With r2SCAN meta-GGA, we obtain for V6FeRu5 (Immm) a V_zz(Fe) of 0.67 ×10²¹ V/m² and an asymmetry parameter of the electric field gradient at Fe of 0.64.
Calculations on Hf4CN (I41md) with r2SCAN meta-GGA yield a formation energy of -1.04 eV/atom.
Calculations on AgTeO4 (C2/c) with r2SCAN meta-GGA yield a theoretical E_g (direct) of 0.45 eV and a theoretical band gap including spin-orbit coupling of 0.42 eV.
With r2SCAN+rVV10, we obtain for Mg(CH2N5)2·4H2O (P-1) a theoretical E_g (direct) of 4.26 eV.
With r2SCAN+rVV10 shifted to the HSE06 gap, we obtain for PrSCl (P21/c) a long-wavelength index of refraction of 2.15, an optical dielectric constant of 4.61, an index of refraction at 589 nm of 2.23, a long-wavelength Δn of 0.141, a birefringence Δn at 589 nm of 0.175 and a reciprocal dispersive power of 18.
Calculations on Ca10Al6Ge9 (R-3m) with r2SCAN meta-GGA yield an Al 3p PDOS per atom integrated over occupied states of 2.2, an occupied Al 3p band centre relative to the VBM of -4.11 eV, a Ge 4s PDOS per atom integrated over occupied states of 1.5, an occupied Ge 4s band centre relative to the VBM of -8.48 eV, a Ge 4p PDOS per atom integrated over occupied states of 3.8 and an occupied Ge 4p band centre relative to the VBM of -2.28 eV.
With HSE06 hybrid DFT, we obtain for MnGaIO6 (P-31c) a theoretical E_g (direct) of 2.91 eV and a theoretical band gap including spin-orbit coupling of 2.91 eV.
Calculations on β-MgAgSb (P4/nmm) with r2SCAN meta-GGA yield an imaginary dielectric function ε_2 (interband only) at 0.5 eV of 3.5, an imaginary dielectric function ε_2 (interband only) at 0.75 eV of 1.9, an imaginary dielectric function ε_2 (interband only) at 1 eV of 2.3, an imaginary dielectric function ε_2 (interband only) at 1.25 eV of 8.4, an imaginary dielectric function ε_2 (interband only) at 1.5 eV of 7.1 and an imaginary dielectric function ε_2 (interband only) at 2 eV of 21.
With HSE06 hybrid DFT, we obtain for BaCaAg2Bi2 (P-3m1) a theoretical band gap including spin-orbit coupling of 0.00 eV.
Calculations on Mg7Bi3N2 (Cmmm) with r2SCAN+rVV10 yield a real part ε_1 of the complex permittivity for 633 nm light of 11 and an ε_2 at 633 nm of 5.1.
Calculations on Sc2Ir5ZnB2 (P4/mbm) with r2SCAN meta-GGA yield an unscreened free-electron (Drude) plasma energy of 3.07 eV, a minimum unscreened plasma energy over polarizations of 2.51 eV, a lowest volume plasmon energy E_p of 22.58 eV, a solar absorptance of an opaque sample of 50 %, a visible light transmittance of a 10 nm film of 21 % and a width of the hyperbolic frequency range of 0.00 eV.
Calculations on C10H8Cl2N2OSV (P-1) with r2SCAN+rVV10 yield a ⟨V_Bader⟩(N) of 12.2 Å³, a ⟨V_Bader⟩(H) of 6.0 Å³, a ⟨V_Bader⟩(V) of 8.5 Å³, a ⟨V_Bader⟩(C) of 10.5 Å³, a ⟨V_Bader⟩(O) of 19.9 Å³ and a ⟨V_Bader⟩(S) of 25.5 Å³.